{"formula": "P21/c monoclinic phase of HfO2 with C dopants occupying 12.5% of cation sites", "case": "fully relaxed, single Hf28C4O64 SQS", "xc": "DFT-PBEsol", "remark": "not checked against measurements", "shortest edge of the pseudocubic cell [Å]": 5.108, "middle edge of the pseudocubic cell [Å]": 5.129, "longest edge of the pseudocubic cell [Å]": 5.334}
{"formula": "Al/W co-doped tetragonal ZrO2 (P42/nmc) with 12.5% Al and 6.25% W on the cation sites", "case": "fully relaxed, single Zr26Al4W2O64 SQS", "xc": "r2SCAN+rVV10", "remark": "not checked against measurements; the tetragonal cell is distorted, and is tetragonal only on average", "shortest edge of the pseudocubic cell [Å]": 5.036, "middle edge of the pseudocubic cell [Å]": 5.052, "longest edge of the pseudocubic cell [Å]": 5.224}
{"formula": "tetragonal P42/nmc HfO2 with Nd substituting 6.25% of the cation sites and charge-compensating vacancies on 1.56% of the O sites", "case": "in-plane lattice fixed to the polar phase's (111) plane at -2% biaxial strain, most stable orientation of this phase, one Hf30Nd2O63 special quasirandom structure", "xc": "DFT-r2SCAN", "remark": "not checked against measurements; the tetragonal cell is distorted, and is tetragonal only on average", "shortest edge of the pseudocubic cell [Å]": 5.090, "middle edge of the pseudocubic cell [Å]": 5.101, "longest edge of the pseudocubic cell [Å]": 5.174}
{"formula": "Ge-doped t-Hf0.5Zr0.5O2 (P42/nmc, 18.8% Ge on cation sites)", "case": "fully relaxed, single Hf13Zr13Ge6O64 SQS", "xc": "DFT (LDA)", "remark": "not checked against measurements; the tetragonal cell is distorted, and is tetragonal only on average", "shortest edge of the pseudocubic cell [Å]": 4.958, "middle edge of the pseudocubic cell [Å]": 4.984, "longest edge of the pseudocubic cell [Å]": 5.175}
{"formula": "antipolar orthorhombic (Pbca) ZrO2 with Si on 6.25% of the cation sites", "case": "clamped to the polar phase's (001) plane at 0% biaxial strain, in its own lowest orientation, one quasi-random Zr30Si2O64 cell", "xc": "DFT (LDA)", "remark": "not checked against measurements", "shortest edge of the pseudocubic cell [Å]": 5.004, "middle edge of the pseudocubic cell [Å]": 5.009, "longest edge of the pseudocubic cell [Å]": 5.237}
{"formula": "monoclinic (P21/c) Hf0.5Zr0.5O2 with Si on 6.25% of the cation sites", "case": "clamped to the polar phase's (001) plane at -1% biaxial strain, in its own lowest orientation, one quasi-random Hf15Zr15Si2O64 cell", "xc": "r2SCAN+rVV10", "remark": "not checked against measurements; the monoclinic phase is strongly distorted", "shortest edge of the pseudocubic cell [Å]": 4.973, "middle edge of the pseudocubic cell [Å]": 5.241, "longest edge of the pseudocubic cell [Å]": 5.377}
{"formula": "antipolar orthorhombic (Pbca) Hf0.5Zr0.5O2 with La on 12.5% of the cation sites, Si on 6.25% of the cation sites and compensating vacancies on 3.12% of the O sites", "case": "stress-free, one quasi-random Hf13Zr13La4Si2O62 cell", "xc": "r2SCAN+rVV10", "remark": "not checked against measurements", "shortest edge of the pseudocubic cell [Å]": 5.071, "middle edge of the pseudocubic cell [Å]": 5.145, "longest edge of the pseudocubic cell [Å]": 5.297}
{"formula": "tetragonal (P42/nmc) ZrO2 with Sr on 6.25% of the cation sites and compensating vacancies on 3.12% of the O sites", "case": "clamped to the polar phase's (111) plane at +2% biaxial strain, in its own lowest orientation, one quasi-random Zr30Sr2O62 cell", "xc": "DFT-PBEsol", "remark": "not checked against measurements; the tetragonal cell is distorted, and is tetragonal only on average; the atoms moved further after the cell was relaxed, which leaves some stress", "shortest edge of the pseudocubic cell [Å]": 5.121, "middle edge of the pseudocubic cell [Å]": 5.151, "longest edge of the pseudocubic cell [Å]": 5.235}
{"formula": "tetragonal P42/nmc HfO2 with Fe substituting 6.25% of the cation sites and charge-compensating vacancies on 1.56% of the O sites", "case": "fully relaxed, single Hf30Fe2O63 SQS", "xc": "DFT-r2SCAN", "remark": "not checked against measurements; the tetragonal cell is distorted, and is tetragonal only on average", "shortest edge of the pseudocubic cell [Å]": 5.067, "middle edge of the pseudocubic cell [Å]": 5.084, "longest edge of the pseudocubic cell [Å]": 5.186}
{"formula": "monoclinic (P21/c) Hf0.5Zr0.5O2 with Yb on 6.25% of the cation sites and compensating vacancies on 1.56% of the O sites", "case": "stress-free, one quasi-random Hf15Zr15Yb2O63 cell", "xc": "DFT-HSE06", "remark": "not checked against measurements", "shortest edge of the pseudocubic cell [Å]": 5.159, "middle edge of the pseudocubic cell [Å]": 5.190, "longest edge of the pseudocubic cell [Å]": 5.325}
{"formula": "Al/Ta co-doped tetragonal Hf0.5Zr0.5O2 (P42/nmc) with 6.25% Al and 6.25% Ta on the cation sites", "case": "in-plane lattice fixed to the polar phase's (001) plane at -2% biaxial strain, most stable orientation of this phase, one Hf14Zr14Al2Ta2O64 special quasirandom structure", "xc": "r2SCAN+rVV10", "remark": "not checked against measurements; the tetragonal cell is distorted, and is tetragonal only on average", "shortest edge of the pseudocubic cell [Å]": 4.898, "middle edge of the pseudocubic cell [Å]": 5.147, "longest edge of the pseudocubic cell [Å]": 5.258}
{"formula": "tetragonal P42/nmc Hf0.5Zr0.5O2 with Y substituting 6.25% of the cation sites and charge-compensating vacancies on 1.56% of the O sites", "case": "in-plane lattice fixed to the polar phase's (001) plane at +1% biaxial strain, most stable orientation of this phase, one Hf15Zr15Y2O63 special quasirandom structure", "xc": "r2SCAN+rVV10", "remark": "not checked against measurements; the tetragonal cell is distorted, and is tetragonal only on average", "shortest edge of the pseudocubic cell [Å]": 5.076, "middle edge of the pseudocubic cell [Å]": 5.105, "longest edge of the pseudocubic cell [Å]": 5.315}
{"formula": "lutetium-doped Hf0.5Zr0.5O2, monoclinic P21/c polymorph, 18.8% cation-site substitution, 4.69% of O sites vacant as compensation", "case": "fully relaxed, single Hf13Zr13Lu6O61 SQS", "xc": "r2SCAN+rVV10", "remark": "not checked against measurements; the monoclinic phase is strongly distorted", "shortest edge of the pseudocubic cell [Å]": 5.174, "middle edge of the pseudocubic cell [Å]": 5.182, "longest edge of the pseudocubic cell [Å]": 5.315}
{"formula": "polar orthorhombic (Pca21) Hf0.5Zr0.5O2", "case": "clamped to the polar phase's (001) plane at -1% biaxial strain, in its own lowest orientation, one quasi-random Hf16Zr16O64 cell", "xc": "r2SCAN+rVV10", "remark": "not checked against measurements", "shortest edge of the pseudocubic cell [Å]": 4.989, "middle edge of the pseudocubic cell [Å]": 5.096, "longest edge of the pseudocubic cell [Å]": 5.198}
{"formula": "N-doped monoclinic ZrO2 (P21/c) with N on 3.12% of anion sites and charge-compensating vacancies on 1.56% of O sites", "case": "coherent with the polar phase's (001) plane at +2% biaxial strain, in its own energetically preferred orientation, Zr32O61N2 simulation cell", "xc": "r2SCAN+rVV10", "remark": "not checked against measurements", "shortest edge of the pseudocubic cell [Å]": 5.161, "middle edge of the pseudocubic cell [Å]": 5.166, "longest edge of the pseudocubic cell [Å]": 5.372}
{"formula": "tetragonal P42/nmc Hf0.5Zr0.5O2 with Sc substituting 6.25% of the cation sites and F substituting 3.12% of the anion sites", "case": "fully relaxed, single Hf15Zr15Sc2O62F2 SQS", "xc": "r2SCAN+rVV10", "remark": "not checked against measurements", "shortest edge of the pseudocubic cell [Å]": 5.068, "middle edge of the pseudocubic cell [Å]": 5.070, "longest edge of the pseudocubic cell [Å]": 5.192}
{"formula": "antipolar orthorhombic (Pbca) HfO2", "case": "clamped to the polar phase's (101) plane at +2% biaxial strain, in its own lowest orientation", "xc": "DFT-PBEsol", "remark": "not checked against measurements", "shortest edge of the pseudocubic cell [Å]": 5.024, "middle edge of the pseudocubic cell [Å]": 5.118, "longest edge of the pseudocubic cell [Å]": 5.250}
{"formula": "tetragonal (P42/nmc) ZrO2 with Sc on 3.12% of the cation sites and Cl on 1.56% of the anion sites", "case": "stress-free, one quasi-random Zr31ScO63Cl cell", "xc": "DFT-PBEsol", "remark": "not checked against measurements", "shortest edge of the pseudocubic cell [Å]": 5.092, "middle edge of the pseudocubic cell [Å]": 5.092, "longest edge of the pseudocubic cell [Å]": 5.225}
{"formula": "yttrium-doped ZrO2, monoclinic P21/c polymorph, 6.25% cation-site substitution, 1.56% of O sites vacant as compensation", "case": "in-plane lattice fixed to the polar phase's (001) plane at +2% biaxial strain, most stable orientation of this phase, one Zr30Y2O63 special quasirandom structure", "xc": "DFT-r2SCAN", "remark": "not checked against measurements", "shortest edge of the pseudocubic cell [Å]": 5.189, "middle edge of the pseudocubic cell [Å]": 5.194, "longest edge of the pseudocubic cell [Å]": 5.401}
{"formula": "antipolar orthorhombic Pbca Hf0.5Zr0.5O2 with a scandium cation fraction of 6.25% and a compensating oxygen-vacancy concentration of 1.56% of O sites", "case": "in-plane lattice fixed to the polar phase's (001) plane at +2% biaxial strain, most stable orientation of this phase, one Hf15Zr15Sc2O63 special quasirandom structure", "xc": "DFT-PBEsol", "remark": "not checked against measurements", "shortest edge of the pseudocubic cell [Å]": 4.933, "middle edge of the pseudocubic cell [Å]": 5.135, "longest edge of the pseudocubic cell [Å]": 5.338}
{"formula": "antipolar orthorhombic Pbca HfO2 with an aluminum cation fraction of 6.25% and a compensating oxygen-vacancy concentration of 1.56% of O sites", "case": "in-plane lattice fixed to the polar phase's (111) plane at +2% biaxial strain, most stable orientation of this phase, one Hf30Al2O63 special quasirandom structure", "xc": "DFT-r2SCAN", "remark": "not checked against measurements", "shortest edge of the pseudocubic cell [Å]": 5.046, "middle edge of the pseudocubic cell [Å]": 5.067, "longest edge of the pseudocubic cell [Å]": 5.259}
{"formula": "N-doped monoclinic ZrO2 (P21/c) with N on 6.25% of anion sites and charge-compensating vacancies on 3.12% of O sites", "case": "fully relaxed Zr32O58N4 supercell", "xc": "DFT-r2SCAN", "remark": "not checked against measurements", "shortest edge of the pseudocubic cell [Å]": 5.175, "middle edge of the pseudocubic cell [Å]": 5.219, "longest edge of the pseudocubic cell [Å]": 5.340}
{"formula": "monoclinic (P21/c) HfO2 with Sc on 12.5% of the cation sites and compensating vacancies on 3.12% of the O sites", "case": "stress-free, one quasi-random Hf28Sc4O62 cell", "xc": "DFT-r2SCAN", "remark": "not checked against measurements", "shortest edge of the pseudocubic cell [Å]": 5.132, "middle edge of the pseudocubic cell [Å]": 5.164, "longest edge of the pseudocubic cell [Å]": 5.291}
{"formula": "charge-compensated Mg-doped HfO2, space group Pbcn (No. 60), 3.12% cation-site doping, 1.56% of O sites vacant", "case": "in-plane lattice fixed to the polar phase's (001) plane at -1% biaxial strain, most stable orientation of this phase, one Hf31MgO63 special quasirandom structure", "xc": "DFT-r2SCAN", "remark": "not checked against measurements", "shortest edge of the pseudocubic cell [Å]": 4.977, "middle edge of the pseudocubic cell [Å]": 5.187, "longest edge of the pseudocubic cell [Å]": 5.684}